DFT results

According to r2SCAN ΔSCF on r2SCAN+rVV10 geometries, a surface Ta atom (bonded to 5 N, and to Co of the adsorbate; 0.6 Å below the adsorbate-free surface's top heavy atom; one of 2 alike) beside intact adsorbed CoCp2 on clean cubic TaN(100) in a distorted geometry (surface concentration Γ = 0.65 nm⁻²) (remark: its lab check passed, but had no case like this; the thin slab distorts; the surface is metastable, as it has a lower form; partly dissociated, with a bond stretched by over 18%; the slab is probably too thin, so it may be 0.4 eV off) has a core-level Ta 4f7/2 binding-energy shift (relative to the substrate's own line) of -0.18 eV, an initial-state part of the Ta 4f7/2 shift (relative to the substrate's own line) of -0.30 eV and a final-state (screening) part of the Ta 4f7/2 shift (relative to the substrate's own line) of 0.12 eV.